First-principles data

Crystal  Space group  Method  Remark  Formation enthalpy [eV/atom]
C$_{6}$H$_{10}$Cl$_{4}$N$_{4}$Pd  P$\bar{1}$  r²SCAN+D3(BJ)  -  -0.3
HfSnS4  C2/m  r²SCAN+D3(BJ)  -  -1.2
LiBi  R$\bar{3}$m  r²SCAN  -  -0.4
Zr$_{3}$VCN$_{3}$  P4/mmm  MS-PBEl  not the ground state  -1.3